Calculated properties

Within DFT-HSE06, intermetallic Ca₂La₄CoNi₃ (Cm) ((001)-plane biaxial strain: +2%) is found to have a density of states within about 0.2 eV of the Fermi energy of 0.688 states/eV per atom, an energy relative to the unstrained structure of 5.207 meV atom⁻¹ and a mean in-plane stress σ∥ (positive = tensile) of 1.436 GPa.